When hydrogen on the oxygen site (H<sub>O</sub>) in monoclinic ZrO<sub>2</sub> (4e Wyckoff site, (x, y, z) = (0.43, 0.17, 0.66)) is calculated with r2SCAN with HSE06 band edges, the emission width at 300 K (hole capture at charge 0) is 0.59 eV.

We ran r2SCAN+rVV10 with HSE06 band edges on interstitial H in BiSnBS4 (P21) and found that its transition level above valence band (+1/-1) is 1.13 eV and its transition level below conduction band (+1/-1) is 0.92 eV.

When oxygen on the nitrogen site (O<sub>N</sub>) in C<sub>17</sub>H<sub>16</sub>N<sub>2</sub> (P-1) (site multiplicity 2, Wyckoff letter i, coordinates 0.17, 0.87, 0.19) is calculated with r2SCAN+rVV10 with HSE06 band edges, the zero phonon line (electron capture at charge +1) is 2.66 eV, the relaxation energy (electron capture at charge +1) is 0.26 eV, the mean phonon energy (electron capture at charge +1) is 128 meV, the classical barrier to nonradiative capture (electron capture at charge +1) is 5.68 eV, the emission peak if radiative (electron capture at charge +1) is 2.41 eV and the emission width at 300 K (electron capture at charge +1) is 0.43 eV.

We ran r2SCAN with HSE06 band edges on a calcium-site vacancy (V<sub>Ca</sub>) in strontium calcium oxide (SrCa<sub>3</sub>O<sub>4</sub>) (Pm-3m) (at the allowed chemical potentials that minimize its formation energy) and found that its formation energy with Fermi level at valence band top (charge +1) is 3.55 eV, its formation energy with Fermi level at valence band top (charge -1) is 3.91 eV and its formation energy with Fermi level at valence band top (charge -2) is 5.07 eV.